{"compound": "SiH₃CH₃* splitting into CH₃* and SiH₃* on the (111) facet of C54-TiSi₂, Si-terminated, with 8.8 Br per nm² preadsorbed", "system": "simulation cell of 1.36 nm² in the surface plane", "method": "r2SCAN+rVV10//rev-vdW-DF2", "remark": "the same calculation in rev-vdW-DF2 missed its lab check on clean surfaces' barriers; the layer has a lower arrangement that the search missed; the surface itself rearranges; the search may have missed a lower arrangement of the layer; may include a further rebuilding of the surface; the layer is metastable; only an estimate, as no saddle converged", "transition-state energy referenced to the vapour-phase reactant [eV]": 2.11}
{"compound": "gas-phase formation of In(CH₃S)Cl₂ and HCl from InCl₃ and CH₃SH by protonolysis", "method": "ωB97X-D3(BJ)", "interatomic distance R(In-S) of the newly created bond in the first product [angstrom]": 2.33, "first-product Mayer bond order for the newly created In–S bond": 1.15, "Hirshfeld charge of In in the first product [e]": 0.59, "new H–Cl bond length in the second product [angstrom]": 1.28, "Mayer bond order (MBO) of the newly formed H–Cl bond in the second product": 0.99}